Simulation summary

At the r²SCAN+rVV10 level, triisobutylaluminium adsorbed on a full inhibitor layer of (dimethylamino)trimethylsilane (bound by SiMe3(NMe2) → SiC5H14N* + ½ H2; 2.0 per nm²) on bare molybdenum(110) (1.54 nm² of surface per supercell) shows a shortest distance from the molecule's Al to an inhibitor's H of 2.77 angstrom, an Al height of the precursor above the pristine layer's top heavy atom of 1.5 angstrom and a Bader net charge of the adsorbate of -0.01 e. At the r²SCAN+rVV10 level, triethylaluminium adsorbed on a full inhibitor layer of butanethiol (bound by BuSH → C4H9S* + ½ H2; 6.1 per nm²) on bare Cu(111) (1.48 nm² cell) shows a shortest distance from the molecule's Al to an inhibitor's H of 2.32 angstrom, an Al height of the precursor above the pristine layer's top heavy atom of 3.1 angstrom and a Bader net charge of the adsorbate of 0.00 e. At the r²SCAN+rVV10 level, trihydrido(trimethylamine)aluminium adsorbed on a full inhibitor layer of (dimethylamino)trimethylsilane (bound by SiMe3(NMe2) → SiC5H14N* + ½ H2; 1.9 per nm²) on bare Ru(0001) (1.57 nm² cell) (remark: it binds more strongly between the inhibitors) shows a shortest distance from the molecule's Al to an inhibitor's H of 3.09 angstrom, an Al height of the precursor above the pristine layer's top heavy atom of 2.4 angstrom and a Bader net charge of the adsorbate of 0.01 e. According to r²SCAN+rVV10, trihydrido(trimethylamine)aluminium adsorbed on a full inhibitor layer of butanethiol (bound by BuSH → C4H9S* + ½ H2; 5.6 per nm²), less one molecule per cell, on bare TiN(100) slab (1.78 nm² of surface per supercell) (remark: its electronic state is in doubt; the adsorbed precursor has a lower state, perhaps behind a barrier; the reference layer relaxed to a lower form) has a shortest distance from the molecule's Al to an inhibitor's H of 2.76 angstrom, an Al height of the precursor above the pristine layer's top heavy atom of 1.6 angstrom and a Bader net charge of the adsorbate of 0.03 e.